We ran HSE06 on a vacancy of As next to a vacancy of Ga in zinc-blende GaAs in F-43m (charge -1, spin 1/2, about Cs symmetry) (remark: this charge is never the stable one) and found that its spin population summed over all As atoms is 0.27 electrons and its spin population summed over all Ga atoms is 0.73 electrons.